DFT results

## CaTiGeO5 (space group C2/c)
r2SCAN meta-GGA results
remark: has imaginary modes; without LO-TO splitting
top optical phonon: 882 cm⁻¹

## La3AlS6 (space group Cmc21)
r2SCAN and r2SCAN+rVV10 results
highest polar longitudinal frequency: 467 cm-1

## TiFeAl2 (space group #216), T/K = 600
r2SCAN meta-GGA results
cubic forces at classical thermal displacements percent of harmonic: 18
four phonon percent of heat carrying phonons scattering: 8
tunnelling percent of conductivity: 6

## AgTaF6 (space group P42/mcm)
r2SCAN meta-GGA results
percent change of axes for 1 percent of volume (a): 0.29
percent change of axes for 1 percent of volume (c): 0.42